Simulation summary

Ag2SnF8 (C2/m) by r²SCAN shifted to the HSE06 gap => RI at 589 nm (along b) 1.76, refractive index at 589 nm at 33° to the c axis 1.76, principal refractive index at 589 nm (21° from a) 1.94
CmCO (C2/m) by r²SCAN shifted to the HSE06 gap => RI at 589 nm (along b) 2.21, principal refractive index at 589 nm (40° from a) 2.24, refractive index at 589 nm at 33° to the c axis 2.40
Cd3In2Cl8 (C2/m) by r²SCAN+rVV10 shifted to the HSE06 gap => RI at 589 nm (along b) 1.96, refractive index at 589 nm at 17° to the c axis 1.97, principal refractive index at 589 nm (34° from a) 2.01
Pb2CuPuO8 (C2/m) by r²SCAN shifted to the HSE06 gap => principal refractive index at 589 nm (7° from a) 2.44, RI at 589 nm (close to the ab-plane normal) 2.74, refractive index at 589 nm nearly normal to the ac plane 3.61